Calculated properties

trigonal Pb$_{2}$ZnSe$_{3}$ [P3m1] | GLLB-SC | electron effective mass 0.52 mₑ
trigonal ScGe$_{2}$SbTe$_{5}$ [P3m1] | DFT (r2SCAN) | electron effective mass 0.21 mₑ
tetragonal BaCaTi$_{2}$O$_{6}$ [P4/mmm] | LAK | electron effective mass 0.65 mₑ
orthorhombic HfGeO$_{4}$ [Cmmm] | DFT (PBE) | electron effective mass 0.33 mₑ
H2CdGeO4 [Pm], -3% biaxial strain in the (001) plane | PBE+D3(BJ) | electron effective mass 0.28 mₑ
Ba3In2O6 [I4/mmm] | AM05 | electron effective mass 0.30 mₑ
W4S5Se3 [P3m1] | GLLB-SC | electron effective mass 0.56 mₑ
tetragonal Na$_{4}$SSe [P4/mmm], -2% (001) biaxial strain | DFT-LDA | electron effective mass 0.24 mₑ
orthorhombic Al$_{2}$AsSb [Pmn2$_{1}$] | DFT (PBEsol) | electron effective mass 0.35 mₑ
rhombohedral Al$_{2}$PAs [R3m] | PBE+D3(BJ) | electron effective mass 0.33 mₑ
zircon-type GdVO$_{4}$, -1% (110) biaxial strain | LAK | electron effective mass 1.13 mₑ
tetragonal HgBrI [P$\bar{4}$m2] | RPBE+D3 | electron effective mass 0.21 mₑ
trigonal Mg$_{5}$HgSe$_{2}$Te$_{4}$ [P3m1] | MS2 | electron effective mass 0.14 mₑ
tetragonal K$_{2}$Ag$_{2}$SeTe [P4mm] | DFT (PBEsol) | electron effective mass 0.12 mₑ
monoclinic ZrPtS$_{4}$ [P2/m], under uniaxial strain of -4.5% in the [010] direction, other dimensions fixed | PBE+D3(BJ) (remark: doubtful) | electron effective mass 0.35 mₑ
ZrTiO4 [Pmmm] | DFT (PBE) (remark: doubtful) | electron effective mass 1.07 mₑ